Computed values

With r²SCAN, we obtain for TiFeP [P2₁/m] a bare plasma frequency ωpl of 1.90 eV, a root-mean-square Fermi velocity of 1.88 ×10⁵ m/s, a ρλ of 27.9 ×10⁻¹⁶ Ω m², a min. plasma freq. of 1.55 eV, a maximum plasma frequency of 2.25 eV and a resistivity × MFP along the best axis of 20.4 ×10⁻¹⁶ Ω m².